Within DFT-PBE, CdMgSSe (P3m1) is found to have a mass per unit volume of 3.897 g cm⁻³, an average nearest-neighbour interatomic distance of 2.555 Å, a lattice parameter a of 4.212 Å, a c-axis lattice parameter of 6.871 Å and a ⟨d⟩ from the Mg site to its 4 NNs of 2.542 Å.
Within MACE-MPA-0 (machine-learned potential), Sn2Ge5C (No. 156) is found to have an elastic tensor component C44 of 29.52 GPa, a Poisson's ratio ν_H in the Hill approximation of 0.291, an empirically estimated Vickers hardness of 4.714 GPa, a longitudinal wave velocity of the polycrystalline aggregate of 4.376 km s⁻¹, a v_t (polycrystal) of 2.374 km s⁻¹ and a Debye temperature from elastic constants of 277.5 K.